First-principles data

antifluorite Mg2Si
functional: DFT (PBEsol)
remark: doubtful: the gap is so narrow that the bands may be crossed or inverted
calculated energy gap: 0.11 eV
measured: band gap 0.77 eV (cubic)